According to HSE06, a Ge atom occupying a Mg lattice site in ordered Mg0.5Zn0.5Se (P-4m2, tetragonal) (atomically ordered alloy) has a d_NN(Ge–Se) at q = +2 of 2.38 Å and a displacement of Ge from the lattice site in charge state +2 of 0.01 Å.